Simulation summary

When a neutral titanium antisite on the scandium site (site 2 of 4) in Sc4HfTiO10 (No. 8) (48-atom cell) is calculated with PBEsol+DMFT, the largest long-lived d-shell local moment in the paramagnetic state is 0.925 Bohr magnetons and the instantaneous d-shell moment (maximum over sites) is 1.404 Bohr magnetons.
We ran PBEsol+DMFT on SrFe2PAs (I4mm) and found that its largest long-lived d-shell local moment in the paramagnetic state is 0.277 Bohr magnetons and its instantaneous d-shell moment (maximum over sites) is 1.742 Bohr magnetons.
We ran PBEsol+DMFT on the (10-11) surface of RhPt (No. 166) (4.7 Å film) and found that its largest long-lived d-shell local moment in the paramagnetic state is 0.261 Bohr magnetons, its instantaneous d-shell moment (maximum over sites) is 1.337 Bohr magnetons and its QP mass enhancement is 1.207.
We ran PBEsol+DMFT on Al substituting for Fe in MgFeC2O6 (R-3) (1 in 4) and found that its largest long-lived d-shell local moment in the paramagnetic state is 3.874 Bohr magnetons and its instantaneous d-shell moment (maximum over sites) is 3.892 Bohr magnetons.
We ran PBEsol+DMFT on RbCuMnS2 (I-4m2) and found that its largest long-lived d-shell local moment in the paramagnetic state is 4.705 Bohr magnetons and its instantaneous d-shell moment (maximum over sites) is 4.737 Bohr magnetons.
When ScMn2Al4 (I4/mmm) is calculated with PBEsol+DMFT, the largest long-lived d-shell local moment in the paramagnetic state is 1.608 Bohr magnetons, the instantaneous d-shell moment (maximum over sites) is 2.475 Bohr magnetons and the QP mass enhancement is 2.900.
When 1T-VSe2 (No. 164) is calculated with PBEsol+DMFT, the largest long-lived d-shell local moment in the paramagnetic state is 0.650 Bohr magnetons and the instantaneous d-shell moment (maximum over sites) is 1.945 Bohr magnetons.
When Zr3IrRh2Zn3 (P-62m) is calculated with PBEsol+DMFT, the largest long-lived d-shell local moment in the paramagnetic state is 0.000 Bohr magnetons, the instantaneous d-shell moment (maximum over sites) is 1.184 Bohr magnetons and the QP mass enhancement is 1.014.
When a neutral selenium monovacancy (site 1 of 4) in RbTi5Se8 (No. 12) (28-atom cell) is calculated with PBEsol+DMFT, the largest long-lived d-shell local moment in the paramagnetic state is 0.456 Bohr magnetons and the instantaneous d-shell moment (maximum over sites) is 1.614 Bohr magnetons.
When a neutral Pb-on-Ba antisite in Ba2PbRuO6 (I4/m) (30-atom cell) is calculated with PBEsol+DMFT, the largest long-lived d-shell local moment in the paramagnetic state is 2.569 Bohr magnetons and the instantaneous d-shell moment (maximum over sites) is 2.855 Bohr magnetons.
We ran PBEsol+DMFT on Cd substituting for Cu in Ag2CuVTe4 (P-42m) (1 in 4) and found that its largest long-lived d-shell local moment in the paramagnetic state is 0.906 Bohr magnetons and its instantaneous d-shell moment (maximum over sites) is 2.033 Bohr magnetons.
We ran PBEsol+DMFT on the (100) surface of Fe4Co3 (No. 139) (4.2 Å film) and found that its largest long-lived d-shell local moment in the paramagnetic state is 2.800 Bohr magnetons and its instantaneous d-shell moment (maximum over sites) is 2.920 Bohr magnetons.